DFT results

Pb2TiRuO6 [Pmm2], +0.8% biaxial strain in the (001) plane by DFT-PBE → net magnetic moment μ 0.08 Bohr magnetons per atom